{"formula": "Zr4PdAg", "sg": "P4/mmm", "xc": "BLYP", "remark": "doubtful: it includes the strain energy of another functional's geometry", "formation energy [eV/atom]": -0.31}
{"formula": "Cr2Ru3Ir3", "sg": "Fmmm", "xc": "PET-OMat-S (machine-learned potential)", "formation energy [eV/atom]": -0.08}
{"formula": "rhombohedral Bi1 Ge2 Sb1 Se5", "sg": "R3m", "xc": "r²SCAN+rVV10", "formation energy [eV/atom]": -0.25}
{"formula": "hexagonal In1 Si1 Ti6", "sg": "P-6m2", "xc": "hybrid DFT (HSE06)", "formation energy [eV/atom]": -0.29}
{"formula": "K2CdThTe4", "sg": "P2/m", "xc": "PET-MAD-S 1.6 (machine-learned potential)", "formation energy [eV/atom]": -1.23}
{"formula": "monoclinic Al3 Fe2 Ga1", "sg": "C2", "xc": "SevenNet-0 (machine-learned potential)", "formation energy [eV/atom]": -0.28}
{"formula": "hexagonal Cd1 Cl3 Fr1", "sg": "P6_3/mmc", "xc": "DFT-PBEsol", "formation energy [eV/atom]": -1.53}
{"formula": "tetragonal Ge2 Ta1 W2 Zr1", "sg": "P4mm", "xc": "hybrid DFT (HSE06)", "formation energy [eV/atom]": -0.27}